According to WC, Ca substituting for In in zinc-blende InAs [F-43m] (1 in 16) (remark: doubtful: it includes the strain energy of another functional's geometry) has an energy of substitution of -0.30 eV.